Calculated properties

r²SCAN predicts that Cu4TiS4 (I-42m) has a magnitude of e²qQ/h at the S site of 2.44 MHz and a highest nuclear quadrupole resonance frequency of sulfur of 1.22 MHz.
r²SCAN gives TiNbPd2 (P4/mmm) a magnitude of e²qQ/h at the Pd site of 6.27 MHz and a highest nuclear quadrupole resonance frequency of palladium of 1.88 MHz.
r2SCAN+U+rVV10 predicts that HgMnI2 (R-3m) has a magnitude of e²qQ/h at the I site of 14.4 MHz and a highest nuclear quadrupole resonance frequency of iodine of 4.33 MHz.
r²SCAN gives Sr4Al6O12(SO4) (I-43m) a magnitude of e²qQ/h at the Al site of 5.58 MHz, a highest nuclear quadrupole resonance frequency of aluminum of 1.67 MHz and an electric field gradient (EFG) Vzz at sulfur nuclei of 0.00 ×10²¹ V/m².
r2SCAN+rVV10 gives Hg2CdSe2S (Cmc2_1) a magnitude of e²qQ/h at the S site of 3.85 MHz and a highest nuclear quadrupole resonance frequency of sulfur of 2.19 MHz.
r²SCAN gives MgGa4Al (C2/m) a magnitude of e²qQ/h at the Al site of 4.59 MHz and a highest nuclear quadrupole resonance frequency of aluminum of 1.30 MHz.
r2SCAN+U predicts that ZrTaVO6 (P4_2nm) has a magnitude of e²qQ/h at the Ta site of 1057 MHz, a highest nuclear quadrupole resonance frequency of tantalum of 209 MHz, an electric field gradient (EFG) Vzz at vanadium nuclei of -8.07 ×10²¹ V/m², a (Vxx − Vyy)/Vzz at the V site of 0.02, a magnitude of e²qQ/h at the V site of 10.2 MHz and a highest nuclear quadrupole resonance frequency of vanadium of 2.17 MHz.
r²SCAN predicts that NbSbO4 (Pna2_1) has a magnitude of e²qQ/h at the Sb site of 449 MHz and a highest nuclear quadrupole resonance frequency of antimony of 133 MHz.
r²SCAN gives Ba2Ga3Al4Ge (P-4m2) a magnitude of e²qQ/h at the Ge site of 49.9 MHz and a highest nuclear quadrupole resonance frequency of germanium of 8.32 MHz.
r²SCAN predicts that K2Al2O(PO4)2 (P-1) has a magnitude of e²qQ/h at the Al site of 8.63 MHz, a highest nuclear quadrupole resonance frequency of aluminum of 2.58 MHz, an electric field gradient (EFG) Vzz at phosphorus nuclei of -4.36 ×10²¹ V/m² and a (Vxx − Vyy)/Vzz at the P site of 0.21.
r2SCAN+rVV10 gives NaMgAuTe2 (P2/c) a magnitude of e²qQ/h at the Mg site of 6.98 MHz, a highest nuclear quadrupole resonance frequency of magnesium of 2.02 MHz, an electric field gradient (EFG) Vzz at tellurium nuclei of 30.4 ×10²¹ V/m² and a (Vxx − Vyy)/Vzz at the Te site of 0.01.
r2SCAN+rVV10 predicts that Ba2AlSbAs (P2_1/m) has a magnitude of e²qQ/h at the Sb site of 184 MHz, a highest nuclear quadrupole resonance frequency of antimony of 52.9 MHz, an electric field gradient (EFG) Vzz at arsenic nuclei of -9.40 ×10²¹ V/m², a (Vxx − Vyy)/Vzz at the As site of 0.93, a magnitude of e²qQ/h at the As site of 70.7 MHz and a highest nuclear quadrupole resonance frequency of arsenic of 40.1 MHz.